Calculated properties

At the r2SCAN meta-GGA level, tetragonal LaZrIr₂Al (I4̄m2) shows a PDOS(EF) of lanthanum 5d orbitals per eV per atom of La of 0.83, a PDOS(EF) of lanthanum 4f orbitals per eV per atom of La of 0.093, a PDOS(EF) of zirconium 4d orbitals per eV per atom of Zr of 0.81, a PDOS(EF) of iridium 5d orbitals per eV per atom of Ir of 0.38 and a PDOS(EF) of aluminum 3p orbitals per eV per atom of Al of 0.62.
At the r2SCAN shifted to the HSE06 gap level, orthorhombic SrYO(BO₃) (Pnma) shows a static index of refraction (electronic only) of 1.74, an electronic contribution to the dielectric constant of 3.03, a refractive index at 589 nm of 1.76, a Δn(λ → ∞) of 0.023, a birefringence (λ = 589 nm) of 0.024 and an Abbe coefficient of 57.
At the r2SCAN meta-GGA level, orthorhombic Ba₂Pd₈P (Amm2) shows a mean atomic volume of 19 Å³ per atom.
At the r2SCAN meta-GGA level, famatinite (Cu₃SbS₄) shows a bulk modulus B0 of 77 GPa.
At the r2SCAN meta-GGA level, In2GaAlS6 (C2/c) shows a modulus of rigidity of 19.0 GPa, a modulus of elasticity in tension of 48.3 GPa, a Poisson's ratio σ of 0.27, a D_calc of 3.73 g/cm³, an incompressibility K of 33.2 GPa and a universal anisotropy of 1.2.
According to r2SCAN shifted to the HSE06 gap, orthorhombic Li₈As₂Po (Immm) has an index of refraction along a at a wavelength of 589 nm of 2.90, a refractive index at 589 nm for light polarized along b of 3.07 and a refractive index for 589 nm light polarised parallel to the c-axis of 2.95.
According to r2SCAN+rVV10, triclinic C₁₁H₉ClN₂ (P1̄) has a modulus of rigidity of 5.8 GPa, a modulus of elasticity in tension of 15.2 GPa, a Poisson's ratio σ of 0.30, a D_calc of 1.51 g/cm³, an incompressibility K of 11.6 GPa and a universal anisotropy of 2.1.
According to r2SCAN meta-GGA, V2Cu3Sb4 (P63/mmc) has a Fermi-level density of states of 0.28 per eV per atom.